amorphous InGaZnO4 (cooled at 270 K/ps), O atom (of a hydroxyl; neighbours In at 2.12 Å (which has 5 O), Zn at 2.17 Å (5 O), In at 2.37 Å (6 O); H at 0.973 Å; 0.97 Å from the defect) at interstitial H (charge +1; as a hydroxyl; nearest metals Ga at 2.6 Å, Zn at 2.7 Å, In at 2.7 Å, In at 3.0 Å and In at 3.0 Å), 1 eV broadening, energy scale calibrated to ZnO's measured peak by LAK with a full core hole on r2SCAN geometries (remark: such values missed their lab check; a learned potential made the glass; includes a lasting rearrangement of the glass) -> X-ray absorption onset E_onset at the O K edge (0.25 Mb criterion) 533.13 eV, O K-edge absorption centroid position in the 528–548 eV window 539.37 eV, E_peak (O K-edge XAS, peak 1 of 3) 535.9 eV, O K-edge absorption peak energy (2nd of 3 peaks) 541.3 eV, O K-edge absorption peak energy (3rd of 3 peaks) 545.0 eV
amorphous Ga-Zn-O with Ga:Zn = 1:5, O atom (neighbours Ga at 1.83 Å (which has 4 O), Zn at 1.92 Å (4 O), Zn at 2.01 Å (4 O)), no defects, quench #5, broadening = 1 eV, energy calibrated to expt. ZnO peak by r2SCAN with a full core hole (remark: such values missed their lab check; a learned potential made the glass) -> X-ray absorption onset E_onset at the O K edge (0.25 Mb criterion) 531.99 eV, O K-edge absorption centroid position in the 528–548 eV window 538.48 eV, E_peak (O K-edge XAS, peak 1 of 2) 536.4 eV, O K-edge absorption peak energy (2nd of 2 peaks) 541.9 eV
amorphous InGaZnO_x (In/Ga/Zn molar ratio 1/4/1), O atom (of a hydroxyl; neighbours Ga at 1.93 Å (which has 5 O), In at 2.30 Å (6 O); H at 0.967 Å; 0.97 Å from the defect) at interstitial H (charge +1; as a hydroxyl; nearest metals Ga at 2.4 Å, In at 2.8 Å, Ga at 2.8 Å, Ga at 3.0 Å and In at 3.1 Å), 1 eV broadening, energies calibrated against the measured ZnO peak by r2SCAN with half a core hole (remark: such values missed their lab check; a learned potential made the glass) -> X-ray absorption onset E_onset at the O K edge (0.25 Mb criterion) 533.89 eV, O K-edge absorption centroid position in the 528–548 eV window 539.90 eV, E_peak (O K-edge XAS, peak 1 of 4) 536.3 eV, O K-edge absorption peak energy (2nd of 4 peaks) 538.2 eV, O K-edge absorption peak energy (3rd of 4 peaks) 540.0 eV, X-ray absorption peak energy E_p (O K edge, 4th of 4 peaks) 546.7 eV
amorphous In-Zn-O with In:Zn = 1:2, O atom (neighbours Zn at 1.91 Å (which has 4 O), Zn at 1.98 Å (5 O), In at 2.07 Å (6 O), Zn at 2.12 Å (5 O)), no defects, quench #2, broadening = 1 eV, energy calibrated to expt. ZnO peak by r2SCAN with half a core hole (remark: such values missed their lab check; a learned potential made the glass) -> X-ray absorption onset E_onset at the O K edge (0.25 Mb criterion) 531.94 eV, O K-edge absorption centroid position in the 528–548 eV window 538.93 eV, E_peak (O K-edge XAS, peak 1 of 3) 533.9 eV, O K-edge absorption peak energy (2nd of 3 peaks) 537.5 eV, O K-edge absorption peak energy (3rd of 3 peaks) 539.1 eV
amorphous InGaZnO_x (In/Ga/Zn molar ratio 1/3/6), O atom (neighbours Ga at 1.92 Å (which has 4 O), Ga at 2.00 Å (4 O), Zn at 2.06 Å (4 O), Zn at 2.26 Å (4 O); 2.39 Å from the defect) at an O vacancy (charge +2; the missing O was bonded to 1 Ga and 3 Zn; nearest metals Ga at 2.0 Å, Zn at 2.1 Å, Zn at 2.7 Å, Zn at 2.8 Å and Ga at 3.4 Å), 1 eV broadening, energies calibrated against the measured ZnO peak by r2SCAN with a full core hole (remark: such values missed their lab check; a learned potential made the glass) -> X-ray absorption onset E_onset at the O K edge (0.25 Mb criterion) 532.57 eV, O K-edge absorption centroid position in the 528–548 eV window 538.28 eV, E_peak (O K-edge XAS, peak 1 of 2) 535.0 eV, O K-edge absorption peak energy (2nd of 2 peaks) 545.5 eV
amorphous Ga-Zn oxide (Ga:Zn = 1:1), O atom (neighbours Ga at 1.84 Å (which has 4 O), Ga at 1.86 Å (4 O), Ga at 1.94 Å (3 O); 3.18 Å from the defect) at an O vacancy (charge 0; the missing O was bonded to 2 Ga and 1 Zn; nearest metals Zn at 1.6 Å, Ga at 1.6 Å, Ga at 2.7 Å, Zn at 3.7 Å and Ga at 3.7 Å), 1 eV broadening, energy scale calibrated to ZnO's measured peak by LAK with a full core hole on r2SCAN geometries (remark: such values missed their lab check; a learned potential made the glass) -> X-ray absorption onset E_onset at the O K edge (0.25 Mb criterion) 532.89 eV, O K-edge absorption centroid position in the 528–548 eV window 538.98 eV, E_peak (O K-edge XAS, peak 1 of 3) 535.2 eV, O K-edge absorption peak energy (2nd of 3 peaks) 537.6 eV, O K-edge absorption peak energy (3rd of 3 peaks) 545.5 eV
amorphous Ga-Zn oxide (Ga:Zn = 5:1), O atom (neighbours Ga at 1.82 Å (which has 4 O), Zn at 1.95 Å (4 O), Ga at 2.01 Å (4 O); 2.88 Å from the defect) at an O vacancy (charge 0; the missing O was bonded to 3 Ga; nearest metals Ga at 1.5 Å, Ga at 1.5 Å, Ga at 2.0 Å, Ga at 3.2 Å and Zn at 3.3 Å), 1 eV broadening, energy scale calibrated to ZnO's measured peak by r2SCAN with a full core hole (remark: such values missed their lab check; a learned potential made the glass) -> X-ray absorption onset E_onset at the O K edge (0.25 Mb criterion) 531.78 eV, O K-edge absorption centroid position in the 528–548 eV window 538.26 eV, E_peak (O K-edge XAS, peak 1 of 2) 535.2 eV, O K-edge absorption peak energy (2nd of 2 peaks) 539.0 eV